Simulation summary

r²SCAN+rVV10 gives Zr5Ge2Te2 (space group Cmce) a net magnetic moment μ of 0.00 Bohr magnetons per atom.
DFT (r2SCAN) gives FeCo3Ni3 (space group R3m) a net magnetic moment μ of 1.49 Bohr magnetons per atom.